[r2SCAN on r2SCAN+rVV10 geometries] HfO2(-111) (monoclinic, hydroxylated, 2.3 terminal OH nm⁻² + 2.3 bridging OH nm⁻²), intact adsorbed HNMe2, surface coverage 0.76 nm⁻²: adsorbate-induced VL shift vs. the surface before adsorption = -0.44 eV
[transition-state theory on r2SCAN+rVV10] bare W(110), tetrakis(dimethylamido)zirconium adsorbed on a full inhibitor layer of aniline (bound by aniline → C6H6N* + ½ H2; 2.0 per nm²), less one molecule per cell,, 1.48 nm² cell, gas at 10 Pa (remark: not checked against measurements; with estimated vibrations): log₁₀ of the equilibrium fractional surface coverage of the undissociated molecule at 250 °C, reactions excluded = 0.0
[r2SCAN-D4//ωB97X-D3(BJ)] the gas-phase dissociative electron attachment e⁻ + InHBr2 → InBr2⁻ + H (remark: not checked against measurements): 0 K thermochemical threshold energy = -0.54 eV
[transition-state theory on r2SCAN-D4//PBE0-D3(BJ)] gas-phase reaction Mg(EtCp)2 + H2O → Mg(EtCp)(OH) + EtCpH (remark: not checked against measurements; the saddle lies below the separated products; the barrier from the reactants' complex may be much higher): log10(k_obs/s⁻¹) under pseudo-first-order conditions, 100 Pa co-reactant, 200 °C = 2.4, log10(k_obs/s⁻¹) under pseudo-first-order conditions, 100 Pa co-reactant, 300 °C = 2.4, log10(k_obs/s⁻¹) under pseudo-first-order conditions, 100 Pa co-reactant, 400 °C = 2.5